Calculated properties

compound  space group  theory  theoretical density [g/cm³]  formation energy with respect to competing phases [meV atom⁻¹]  cohesive energy [eV/atom]  DOS at the Fermi level [per eV per atom]
InTa8B2Te8  Cm, #8  r2SCAN  8.70  4  5.59  0.40